First-principles data

crystal & case & method & remark & result \\
\hline
ZnF$_{2}$(110) slab & ligand transfer F* + AlCl(CH3)2 → Cl* + AlF(CH3)2, which hands Cl to a top Zn atom (originally bonded to 5 F), simulation cell with a 1.65 nm² cross-section parallel to the surface & rev-vdW-DF2//r²SCAN+rVV10 & r2SCAN+rVV10 missed its lab check on barriers; a higher saddle may lie on the way; a lower path may exist & E(TS) − E(adsorbed state) 0.34 eV; E$_{TS}$ − E$_{separated}$ reactants -1.39 eV; barrier for the reverse step, starting from the adsorbed products 0.06 eV \\
otherwise clean Si0.75Ge0.25(001)-2×1, strained to the lattice of Si (−1.0%) & reaction H* + H* → H2(g) (recombinative desorption) at the two atoms of one dimer (Si-H and Si-H), 2.36 nm² cell & rev-vdW-DF2//r²SCAN+rVV10 & r2SCAN+rVV10 missed its lab check on barriers; one random arrangement of the alloy & activation energy 2.29 eV; ΔE‡_rev (adsorbed products) 0.62 eV \\
amorphous Al$_{2}$O$_{3}$ surface with an OH density of 7.2 nm⁻² & reaction C3H7Cl2Si* + H2 → C3H8Cl2Si + H* at a full inhibitor layer of trichloro(propyl)silane (bound by Si(nPr)Cl3 + H* → SiC3H7Cl2* + HCl; 2.7 per nm²), cell footprint 1.11 nm² & ωB97M-V//r²SCAN+rVV10 & r2SCAN+rVV10 missed its lab check on layers' densities and losses; a higher saddle may lie on the way; one patch of a glass that a learned potential made; other bonds change too; the slab has a lower form & surface reaction barrier starting from the adsorbed state 2.19 eV; energy of the transition state with respect to the separated reactants 2.04 eV \\
F-covered Si(110) with one adatom bound to each topmost Si & etch step (*Si)(*SiF)2SiF + H2O(g) + H2O(g) → (*Si)(*SiF)2Si(OH) + HF(g) + H2O(g) (H2O replacing F, with a second H2O as the proton's relay), computational cell spanning 1.25 nm² in the surface plane & rev-vdW-DF2//r²SCAN+rVV10 & r2SCAN+rVV10 missed its lab check on barriers; a higher saddle may lie on the way & E$_{act}$ (adsorbed reactants → TS) 0.83 eV; energy of the transition state with respect to the infinitely separated reactants -0.20 eV; ΔE‡_rev (adsorbed products → TS) 0.09 eV; max(E$_{later}$ − E$_{earlier}$) over all pairs of states on the reaction pathway, desorption included 1.21 eV \\
otherwise clean Si$_{0.25}$Ge$_{0.75}$(001) 2×1 surface & reaction H* + H* → H2(g) (recombinative desorption) at neighbouring atoms of two dimers in one row (Si-H and Si-H), cell cross-section 2.51 nm² parallel to the surface & RPBE//r²SCAN+rVV10 & r2SCAN+rVV10 missed its lab check on barriers; one random arrangement of the alloy & activation energy 1.87 eV; ΔE‡_rev (adsorbed products) 0.48 eV \\
amorphous Si$_{3}$N$_{4}$ surface bearing 4.3 fluorine atoms and 4.3 NH groups per square nanometer & etch step (*N)SiF3 + H(g) → *NH + SiF3(g) (H• breaking the last Si-N back bond, from the N side; once the site has reacted with 2 HF), at a site with one Si that starts bonded to F at 1.57, F at 1.58, F at 1.58 and N at 1.67 Å, whose 1.67 Å bond breaks, 1.16 nm² cell & RPBE//r²SCAN+rVV10 & r2SCAN+rVV10 missed its lab check on barriers; a lower path may exist; its edge-sharing tetrahedra may be unusually reactive; one patch of a glass that a learned potential made; one site of one small amorphous model; semilocal DFT tends to lower or remove radicals' barriers; the surface is metastable, as it has a lower form & E$_{act}$ (adsorbed reactants → TS) 1.05 eV; energy of the transition state with respect to the infinitely separated reactants 1.13 eV; ΔE‡_rev (adsorbed products → TS) 1.39 eV; max(E$_{later}$ − E$_{earlier}$) over all pairs of states on the reaction pathway, desorption included 1.13 eV \\
Ru(0001) (clean surface) & reaction MeSH → SMe* + H* (by S-H scission; MeSH = methanethiol), cell footprint 1.01 nm² & optB88-vdW//r²SCAN+rVV10 & r2SCAN+rVV10 missed its lab check on barriers & surface reaction barrier starting from the adsorbed state 0.22 eV; energy of the transition state with respect to the separated reactants -1.25 eV \\
Cl-covered Ge(111) with one adatom bound to each topmost Ge & etch step (*Ge)3GeCl + HF(g) → (*Ge)3GeF + HCl(g) (HF replacing Cl), computational cell spanning 1.25 nm² in the surface plane & HSE06-D3(BJ)//r²SCAN+rVV10 & r2SCAN+rVV10 missed its lab check on barriers & E$_{act}$ (adsorbed reactants → TS) 1.33 eV; energy of the transition state with respect to the infinitely separated reactants 1.20 eV; ΔE‡_rev (adsorbed products → TS) 0.95 eV \\
otherwise clean Si(111)-(2×2) with adatoms & reaction CH3* + H* → CH4(g) (recombinative desorption) at an adatom and the nearest rest atom (Si-CH3 and Ge-H), cell cross-section 1.54 nm² parallel to the surface & rev-vdW-DF2//r²SCAN+rVV10 & r2SCAN+rVV10 missed its lab check on barriers & activation energy 2.89 eV; ΔE‡_rev (adsorbed products) 2.17 eV \\
amorphous TiO$_{2}$ surface with an OH density of 4.1 nm⁻² & reaction O-H* + RuCpEt(CO)2 → O-RuEt(CO)2* + CpH (RuCpEt(CO)2 = dicarbonyl(cyclopentadienyl)(ethyl)ruthenium), cell footprint 1.46 nm² & ωB97M-V//r²SCAN+rVV10 & r2SCAN+rVV10 missed its lab check on barriers; a higher saddle may lie on the way; one patch of a glass that a learned potential made & surface reaction barrier starting from the adsorbed state 1.78 eV; energy of the transition state with respect to the separated reactants 0.75 eV \\
AlF$_{3}$/α-AlF$_{3}$(01$\bar{1}$2) with one AlF$_{3}$ unit added & ligand transfer F* + SiCl4 → Cl* + SiFCl3, which hands Cl to the added Al atom (originally bonded to 5 F; already with 1 Cl in place of as many F), simulation cell with a 1.92 nm² cross-section parallel to the surface & RPBE//r²SCAN+rVV10 & r2SCAN+rVV10 missed its lab check on barriers; a lower path may exist; the barrier may be largely the molecule's release from another site & E(TS) − E(adsorbed state) 1.37 eV; E$_{TS}$ − E$_{separated}$ reactants 1.73 eV; barrier for the reverse step, starting from the adsorbed products 1.48 eV; largest cumulative energy rise from any state to a later one on the reaction and desorption pathway 1.73 eV \\
hydroxylated α-quartz SiO$_{2}$(0001) surface with a geminal silanol density of 9.7 OH/nm² & etch step (*O)2Si(OH)2 + HCl(g) → (*O)2SiCl(OH) + H2O(g) (HCl replacing OH), simulation cell with a 1.44 nm² cross-section parallel to the surface & ωB97M-V//r²SCAN+rVV10 with a CCSD(T) cluster correction & r2SCAN+rVV10 missed its lab check on barriers; the saddle may be that of another motion & E(TS) − E(adsorbed state) 1.09 eV; E$_{TS}$ − E$_{separated}$ reactants 0.91 eV; barrier for the reverse step, starting from the adsorbed products 0.82 eV \\
hydrogen-terminated Si(001)-2×1 surface, in-plane strain −1.5% (positive = tensile) & reaction C (second layer) + Si (top layer) → C (top layer) + Si (second layer) (direct exchange between the top two layers; the two bonded atoms swap places directly, with no adatom or vacancy to help), cell cross-section 2.29 nm² parallel to the surface & rev-vdW-DF2//r²SCAN+rVV10 & not checked against measurements; a spin crossing wasn't calculated; a structure isn't fully relaxed; its electronic state is in doubt & activation energy 2.91 eV; reverse barrier height E$_{b}$,rev 3.18 eV \\
amorphous HfO2 with 6.7 OH per nm² & reaction HCOOH → O2CH* + H* (by O-H scission), 1.19 nm² cell & optB88-vdW//r²SCAN+rVV10 & r2SCAN+rVV10 missed its lab check on barriers; one patch of a glass that a learned potential made; the saddle may be that of another motion & surface reaction barrier starting from the adsorbed state 0.38 eV; energy of the transition state with respect to the separated reactants -0.79 eV \\
amorphous GeS2 & reaction Ge-S + H2O → Ge-OH + H-S of one molecule with one Ge-S bond, at the bond with the lowest transition state found & r²SCAN on r²SCAN+rVV10 geometries & barely checked against measurements; a learned potential made the glass; probably about 0.2 eV too low, to judge by coupled cluster on molecules; the attacked bond doesn't fully break & E$_{act}$ with respect to the molecule's most favorable state next to the bond 1.15 eV \\
AlN(10-10), with one NH2 on each top Al and one H on each top N & reaction N-AlEt2* + NH3 → N-AlEt(NH2)* + C2H6 (co-reactant's ligand exchange; following N-H* + AlEt3 → N-AlEt2* + C2H6; the grafted Al is bonded to one N and one NH2 of the surface), 0.93 nm² cell & ωB97M-V//r²SCAN+rVV10 & r2SCAN+rVV10 missed its lab check on barriers; a higher saddle may lie on the way & barrier height referenced to the adsorbed state 1.60 eV; E$_{TS}$ − E(separated reactants) 1.18 eV; ΔE‡_rev (adsorbed products) 2.11 eV \\